Computed values

r2SCAN+SOC predicts that electrons in Cs2MgH4 [I4/mmm] has a Seebeck coefficient (1e+18 cm⁻³ doping, 300 K) of -513 uV/K, a Seebeck coefficient (1e+19 cm⁻³ doping, 300 K) of -317 uV/K, a Seebeck coefficient (1e+20 cm⁻³ doping, 300 K) of -141 uV/K and a Seebeck coefficient (1e+21 cm⁻³ doping, 300 K) of -55 uV/K.
r2SCAN meta-GGA gives La3Al5O12 [Ia-3d] (evaluated at temperature T = 600 K) a cubic anharmonic force as a percentage of the harmonic force at classical thermal displacements of 19, a percentage share of four-phonon interactions in the scattering of heat-conducting phonons of 6 and a percentage contribution of tunneling to thermal conductivity of 28.
r2SCAN meta-GGA gives BaScO2F [P4/mmm] (remark: has imaginary modes) a frequency of the most unstable phonon mode of -68 cm^-1, a phonon cutoff frequency of 693 cm^-1 and a highest LO phonon frequency at Γ of 655 cm^-1.
r2SCAN+U predicts that CaCrO(AsO4) [C2/c] has a root-mean-square displacement of Ca along one axis at 298 K of 0.096 Å, a root-mean-square displacement of Cr along one axis at 298 K of 0.062 Å, a root-mean-square displacement of As along one axis at 298 K of 0.062 Å and a root-mean-square displacement of O along one axis at 298 K of 0.085 Å.